Computed values

Ga dangling bond (two As and one O neighbours) near the interface of Al2O3 on Ga-terminated GaAs(001), 0.8 Å into the GaAs from interface 1, the upper cation-terminated (001) face of GaAs against Al2O3, total charge 0, reaction: Ga-H + HF → Ga-F + H2
functional: DFT-r2SCAN
remark: one path at one site in one model; the products have a lower arrangement; not checked against measurements
energy of the reaction end point, taking the isolated charge-neutral passivated site plus HF(g) as zero: -0.59 eV

O3≡Si• dangling bond near the SiO2/Si0.75Ge0.25(001) interface, with the Si0.75Ge0.25 pseudomorphically strained to Si, 3.6 Å into the amorphous SiO2 from interface 2, total charge 0, reaction: Si-H + HF → Si-F + H2
functional: RPBE
remark: one path at one site in one model; the products have a lower arrangement; not checked against measurements
energy of the reaction end point, taking the isolated charge-neutral passivated site plus HF(g) as zero: -0.89 eV

a Si dangling bond (backed by two N and one O) near the interface of Si4O5N2 on Si(001), 4.1 Å into the amorphous Si4O5N2 from interface 1, total charge 0, reaction: Si-H + HF → Si-F + H2
functional: DFT-r2SCAN
remark: one path at one site in one model; an end point may not be fully relaxed; the products have a lower arrangement; not checked against measurements
energy of the reaction end point, taking the isolated charge-neutral passivated site plus HF(g) as zero: -1.22 eV